RPBE on r²SCAN geometries run on F-bearing amorphous SiO2, rearranged, one impact of a neutral 35 eV Ar atom, normal incidence, aim point 0.1 Å from the highest-lying Si, line–atom distances 0.89 Å (F, 0.8 Å above top) and 0.10 Å (Si, 0.4 Å below top), 0 K slab (remark: not checked against measurements; one trajectory, not a mean; a learned potential made the glass) finished: net impact-induced energy change after slab relaxation, counting departed species at rest and taking the unimpacted slab plus free projectile as zero = 3.66 eV
RPBE on r²SCAN geometries run on fluorinated monoclinic HfO2(-111), with 18.3 F per nm², one impact of a neutral 50 eV Kr atom, incident along the normal, aimed at a point 0.1 Å from the highest Hf atom, on a line that passes 0.54 Å from F 1.8 Å above the top and 0.10 Å from Hf at the top, slab at 0 K (remark: not checked against measurements; one trajectory, not a mean) finished: net impact-induced energy change after slab relaxation, counting departed species at rest and taking the unimpacted slab plus free projectile as zero = 7.36 eV
DFT (r2SCAN) run on Si(100)-(2×1), with one H on each dimer atom, after adding 2.5 HCl per nm², one impact of a neutral 25 eV Ar atom, perpendicular impact, aimed 0.89 Å laterally from a H atom lying 0.8 Å beneath the top and 0.40 Å from a Si atom 2.1 Å beneath the top, 0 K slab (remark: not checked against measurements; a longer run might end differently; one trajectory, not a mean) finished: net impact-induced energy change after slab relaxation, counting departed species at rest and taking the unimpacted slab plus free projectile as zero = 3.22 eV
r²SCAN+rVV10 on r²SCAN geometries run on bare W(100) surface, one impact of a neutral 15 eV He atom, normal incidence, impact parameters 1.86 Å and 1.91 Å to two topmost W atoms, T = 0 K (remark: not checked against measurements; a longer run might end differently; one trajectory, not a mean; too near zero to tell its sign) finished: lasting energy change of the relaxed slab holding the He and whatever left it, at rest, relative to the untouched slab and the free projectile = -0.02 eV
RPBE on r²SCAN geometries run on GaN(0001) with 75% of a monolayer of Cl, counted per top Ga atom, one impact of a neutral 25 eV Ar atom, perpendicular incidence, path 1.42 Å from Cl lying 1.8 Å above the top and 0.16 Å from Ga lying 0.1 Å below the top, slab temperature 0 K (remark: not checked against measurements; one trajectory, not a mean; too near zero to tell its sign) finished: net impact-induced energy change after slab relaxation, counting departed species at rest and taking the unimpacted slab plus free projectile as zero = 0.02 eV
PBEsol on r²SCAN geometries run on β-Si3N4(0001) with 6.0 NH2 and 6.0 NH per nm², one impact of a neutral 50 eV Ar atom, incident along the normal, aimed at a point 0.1 Å from the highest Si atom, on a line that passes 0.52 Å from H 0.9 Å above the top and 0.98 Å from N at the top, slab at 0 K (remark: not checked against measurements; a longer run might end differently; one trajectory, not a mean) finished: net impact-induced energy change after slab relaxation, counting departed species at rest and taking the unimpacted slab plus free projectile as zero = 5.14 eV